Simulation summary

| Formula | System | Method | Remark | Quadrupole coupling C_Q of ⁷¹Ga [MHz] |
|---|---|---|---|---|
| reduced-density amorphous InGaZnO$_{4}$ (ρ = 5.53 g cm⁻³) | Ga atom (bonded to 4 O at 1.82 to 1.89 Å), defect-free, quenched sample 7 | HSE06 on r2SCAN geometries | such values missed their lab check; a learned potential made the glass | 14.2 |